Computed values

With MACE-MPA-0 (machine-learned potential), we obtain for substitutional hafnium on the lanthanum site (site 3 of 4) in La₄Y₂O₉ [P3m1] (1/12 substitution) a ΔE_sub of -0.04 eV.